Ga3Al5Sb4As4 [Cm, monoclinic]
functional: PET-MAD-S 1.6 (machine-learned potential)
lowest optical phonon at the zone centre (negative if imaginary): 46.30 cm⁻¹

Rb4KNaSb2 [P-6m2]
functional: PET-OMAD-S (machine-learned potential)
lowest optical phonon at the zone centre (negative if imaginary): 34.10 cm⁻¹

Sb2As2Se3Te3 [R3m, rhombohedral]
functional: MACE-MPA-0+D3(BJ) (machine-learned potential)
lowest optical phonon at the zone centre (negative if imaginary): 22.91 cm⁻¹

UIrSn2 [Immm]
functional: PET-OMat-S (machine-learned potential)
lowest optical phonon at the zone centre (negative if imaginary): -29.86 cm⁻¹

Pb5Ir2 [C2/c, monoclinic]
functional: PET-OMat-S (machine-learned potential)
lowest optical phonon at the zone centre (negative if imaginary): 27.03 cm⁻¹

C2As2O6S2 [C2/c, monoclinic], external pressure of 6 GPa
functional: HSE06+D3(BJ)
lowest optical phonon at the zone centre (negative if imaginary): 34.82 cm⁻¹

Co4HfGe3 [I4/mmm, tetragonal]
functional: PET-OMat-S (machine-learned potential)
lowest optical phonon at the zone centre (negative if imaginary): 96.53 cm⁻¹

PtK2I3Br [Amm2, orthorhombic]
functional: PBEsol
lowest optical phonon at the zone centre (negative if imaginary): 31.90 cm⁻¹

Nb2Mg2O7 [C2/m, monoclinic]
functional: PBEsol
lowest optical phonon at the zone centre (negative if imaginary): 31.95 cm⁻¹
onset of strong absorption (10 per μm): 4.024 eV
reflectance at 589 nm: 13.29 %
refractive index at 589 nm: 2.147
extinction coefficient at 589 nm: 0.000
refractive index at 193 nm: 2.456

PdNiLi2Cs2Se4 [Pmm2, orthorhombic]
functional: PET-OMat-S (machine-learned potential)
lowest optical phonon at the zone centre (negative if imaginary): -38.17 cm⁻¹

rutile MgF2 [P42/mnm], -1% biaxial strain in the (001) plane
functional: optB88-vdW
remark: doubtful: the differences between the cells may be largely numerical noise or rounding
lowest optical phonon at the zone centre (negative if imaginary): 49.11 cm⁻¹

Mn4NiIr3 [I4/mmm]
functional: PBEsol
lowest optical phonon at the zone centre (negative if imaginary): 121.2 cm⁻¹

Ag6Au2Ti [C2/m, monoclinic]
functional: MACE-MPA-0 (machine-learned potential)
lowest optical phonon at the zone centre (negative if imaginary): 61.77 cm⁻¹

ZnCd5Se4Te2 [P3m1, trigonal]
functional: Stillinger-Weber (force field)
lowest optical phonon at the zone centre (negative if imaginary): 27.59 cm⁻¹

TiHfPb2O6 [P4/mmm, tetragonal]
functional: SevenNet-0+D3(BJ) (machine-learned potential)
lowest optical phonon at the zone centre (negative if imaginary): -196.6 cm⁻¹

NbTaAs2 [Imm2, orthorhombic], under biaxial strain of +1.2% in the (001) plane
functional: vdW-DF2
lowest optical phonon at the zone centre (negative if imaginary): 113.3 cm⁻¹